r2SCAN gives copper(II) oxide (Cccm) a saturation magnetization of 0.00 T and a min(E_non-FM) − EFM of -80 meV per magnetic atom.
PBEsol+DMFT at 600 K with a fixed double counting gives ScTi4CoPd14 (P4/mmm) (double counting: fixed, bands: pbesol, kelvin: 600) a magnetic-ion contribution to the states at the poorer edge of the DMFT gap (0 if there is no gap or a wide band sets it) of 0.00 %.
r2SCAN gives BaNi2O2 (I4_1/amd) an E_form of -1.39 eV per atom.
r2SCAN+DMFT at 600 K with a fixed double counting, paramagnetic gives Sr2Fe3RuSi4 (P1) (double counting: fixed, bands: r2scan, kelvin: 600) a DMFT spectral gap in the paramagnetic state of 0.0 eV, a largest persistent on-site moment along one axis in the paramagnetic DMFT solution of 0.97 μ_B and a largest single-axis instantaneous local moment from dynamical mean-field theory of 1.95 μ_B.
r2SCAN predicts that magnesium nitride (R-3c) has a mass density of 2.80 g/cm³ and a cohesive energy per atom of 3.81 eV per atom. In the lab, Mg3N2 (Ia-3) shows a density of 2.71 g/cm³ (specific gravity) and a cohesive energy of 442.96 kcal/mol (enthalpy of atomisation at 298.15 K).
r2SCAN predicts that MgBeSiO4 (Pc) has a calculated min. direct gap of 5.81 eV.
an optimally tuned hybrid (PBE-based) predicts that Sm2MgSnO6 (P2_1/c) (remark: 4f levels left out) has a min. direct gap minus Eg (optimally tuned hybrid DFT) of 0.00 eV, a tuned percentage of short-range HF exchange of 26.7 % and a Wannier function spread (tuning orbital) of 1.19 Å².
r2SCAN predicts that ZrGe5 (Cmcm) (non-spin-polarized) has an E_form of -0.17 eV per atom.
r2SCAN+U predicts that AgNiFeSnO5 (Pca2_1) has an E_form of -1.42 eV per atom.
r2SCAN gives Mn2FeF6 (P4_2/mnm) a maximum local magnetic moment of 4.19 μ_B, a saturation magnetization of 0.00 T and a min(E_non-FM) − EFM of -37 meV per magnetic atom.
r2SCAN predicts that CoNi2Ge2 (Pbcm) has an E_form of -0.15 eV per atom.
r2SCAN predicts that NbSiTe (P4/nmm) has an E_form of -0.55 eV per atom.
r2SCAN+U gives Cu3VO6 (Cmc21) a shear modulus G of 32 GPa and a Young's modulus of 82 GPa.
HSE06 gives copper indium diselenide (P3m1) a calculated energy gap of 0.62 eV. As measured, CuInSe2 (chalcopyrite, I-42d) has a band gap of 1.02 eV (300 K).
HSE06 gives Ac4Ni3Pt2Hf5Ge4As2F10 (R3m) a net magnetic moment μ of 0.00 μ_B/atom.
r2SCAN predicts that Be3Zn3P4(321) (P-43m) has a specific surface energy of 0.07 J/m².
r2SCANh predicts that NaIrO2 (R-3m) has a calculated energy gap of 2.90 eV.
PBEsol+DMFT at 600 K with a fixed double counting predicts that Ti6FeC7 (R-3) (double counting: fixed, bands: pbesol, kelvin: 600) has a magnetic-ion contribution to the states at the poorer edge of the DMFT gap (0 if there is no gap or a wide band sets it) of 0.00 %.
r2SCAN predicts that LaRuB (P2_1/c) has an E_form of -0.44 eV per atom.
r2SCAN predicts that K8Ag2WS8 (C2) has a mean atomic volume of 32.4 A^3/atom.
r2SCAN gives Ti4CdB6 (P-6m2) an E_form of -0.91 eV per atom.
r2SCAN gives LaRhH6 (R-3m) (no spin) a mass density of 5.37 g/cm³ and a cohesive energy per atom of 3.38 eV per atom.
r2SCAN predicts that cobalt diselenide (Pnma) has a shear modulus G of 49 GPa and a Young's modulus of 126 GPa.
HSE06 predicts that chalcopyrite lithium indium telluride has a calculated min. direct gap of 2.32 eV. In the lab, LiInTe2 (I-42d) shows a band gap of 1.46 eV (chalcopyrite).